First-principles data

When VReBr6 (P31m) is calculated with r2SCAN+U+rVV10, the E_form is -0.7 eV/atom.
When HfP2O6F2 (P-3m1) is calculated with r2SCAN+D4, the E_form is -3.0 eV/atom.
We ran r2SCAN+U+rVV10 on tetragonal I4MnSr (I41/a) and found that its E_form is -1.4 eV/atom.
We ran r2SCAN on cubic ClEu6NSn2 (Fm-3m) and found that its E_form is -1.1 eV/atom.
When Re2Os2N (P63/mmc) is calculated with r2SCAN, the E_form is 0.0 eV/atom.
When triclinic CeSi2Tc (P-1) is calculated with PBE, the E_form is -0.7 eV/atom.
When monoclinic KNbSe3 (P21) is calculated with r2SCAN, the E_form is -1.1 eV/atom.
When monoclinic FeFrO6Sn2 (Cm) is calculated with r2SCAN+U, the E_form is -1.8 eV/atom.